ordered SrZn2Ge0.5Si1.5 (space group P-4m2, no. 115), +2% (001) biaxial strain, out-of-plane dimension fixed
functional: PBEsol+D3
mean density of states in a window of roughly ±0.2 eV centred on EF: 0.235 states/eV per atom

PdRhLa2B2N2 (space group P-4m2, no. 115)
functional: DFT (PBEsol)
mean density of states in a window of roughly ±0.2 eV centred on EF: 0.292 states/eV per atom
Hill-averaged shear modulus GH: 74.94 GPa
VRH-averaged elastic modulus E: 196.3 GPa
single-crystal elastic constant C11: 239.0 GPa
single-crystal elastic constant C12: 131.2 GPa
single-crystal elastic constant C13: 128.2 GPa

Al (space group Im-3m), at 5 GPa
functional: GW (G0W0 from PBEsol)
mean density of states in a window of roughly ±0.2 eV centred on EF: 0.392 states/eV per atom
mean carrier speed at the Fermi energy: 16.01 10⁵ m/s

HfSnSe2Te2 (space group C2/m)
functional: DFT-LDA
mean density of states in a window of roughly ±0.2 eV centred on EF: 0.460 states/eV per atom

Ga3Co2Mg2 (space group C2/m, no. 12), -1% equibiaxial strain in (001)
functional: DFT (r2SCAN)
mean density of states in a window of roughly ±0.2 eV centred on EF: 0.543 states/eV per atom
ΔE vs. the undeformed cell: 1.340 meV atom⁻¹
half-trace of the in-plane stress tensor (compression negative): -1.340 GPa

ordered Hf0.5Ti2.5C2 (space group P3m1, no. 156), at a pressure of 12 GPa
functional: DFT (r2SCAN)
mean density of states in a window of roughly ±0.2 eV centred on EF: 0.291 states/eV per atom

Al6Ga2Mn (space group P-62m, no. 189), uniaxial [0001] strain of +2%
functional: DFT-LDA
remark: doubtful
mean density of states in a window of roughly ±0.2 eV centred on EF: 0.348 states/eV per atom

Ga2Al4IrCe (space group P4/mmm, no. 123)
functional: optB88-vdW
mean density of states in a window of roughly ±0.2 eV centred on EF: 0.995 states/eV per atom

CoRuSc4 (space group P4/mmm, no. 123), +1.5% equibiaxial strain in (001)
functional: DFT-LDA
mean density of states in a window of roughly ±0.2 eV centred on EF: 0.896 states/eV per atom
largest atomic spin magnetic moment: 0.000 μ_B
spin polarization around the Fermi energy: -4.62 %

CuZn3O (space group Pm-3m, no. 221)
functional: DFT (r2SCAN)
mean density of states in a window of roughly ±0.2 eV centred on EF: 0.222 states/eV per atom

gamma-titanium monoaluminide
functional: LDA (VWN)
mean density of states in a window of roughly ±0.2 eV centred on EF: 0.937 states/eV per atom
mean carrier speed at the Fermi energy: 3.590 10⁵ m/s

ZnRu3Si2 (space group P4/mmm, no. 123), at a pressure of 6 GPa
functional: DFT-LDA
mean density of states in a window of roughly ±0.2 eV centred on EF: 0.617 states/eV per atom

ZrSeTe (space group P3m1, no. 156), +2.4% equibiaxial strain in (0001)
functional: DFT-LDA
mean density of states in a window of roughly ±0.2 eV centred on EF: 0.206 states/eV per atom

dimolybdenum nitride (Mo2N) (space group I4_1/amd, no. 141), +1.2% [110]/[001] shear strain
functional: DFT (PBEsol)
mean density of states in a window of roughly ±0.2 eV centred on EF: 0.677 states/eV per atom
ΔE vs. the undeformed cell: 0.301 meV atom⁻¹
shear component of the stress tensor: 0.725 GPa

GaZnNi4Hf2 (space group P-3m1, no. 164), uniaxial [1-100] strain of -1.6%
functional: DFT (r2SCAN)
mean density of states in a window of roughly ±0.2 eV centred on EF: 0.600 states/eV per atom
ΔE vs. the undeformed cell: 1.946 meV atom⁻¹
tension-positive uniaxial stress: -2.816 GPa

GaIn2S (space group Cmcm, no. 63)
functional: DFT (r2SCAN)
mean density of states in a window of roughly ±0.2 eV centred on EF: 0.352 states/eV per atom